formula & system & functional & remark & initial-state chemical shift of the O 1s binding energy from its mean in the defect-free film [eV] & initial-state chemical shift of the O 1s XPS binding energy from the same atom's defect-free value [eV] \\
\hline
low-density a-InGaZnO$_4$ (ρ = 4.75 g/cm³) & O atom (bonded to 1 In and 2 Ga; to 2 In and 1 Ga without the defect; 3.74 Å from the defect) at interstitial H (charge +1; as a hydroxyl; nearest metals Ga at 2.2 Å, Zn at 2.3 Å, Zn at 2.4 Å, In at 3.1 Å and Ga at 3.1 Å) & r2SCAN & not checked against measurements; a learned potential made the glass; includes a lasting rearrangement of the glass; without the cell's charged background, about 0.2 eV higher per unit of positive charge; with the core hole its sign may differ & 0.22 & 0.95 \\